Computed values

B₄AsP₃ (space group No. 121) by hybrid DFT (HSE06) -> bulk modulus calculated with the HSE06 hybrid functional 167 GPa, shear modulus (HSE06) 165 GPa, E (HSE06) 373 GPa
Al₂W₃N₆ (space group No. 193) by hybrid DFT (HSE06) -> bulk modulus calculated with the HSE06 hybrid functional 311 GPa, shear modulus (HSE06) 224 GPa, E (HSE06) 542 GPa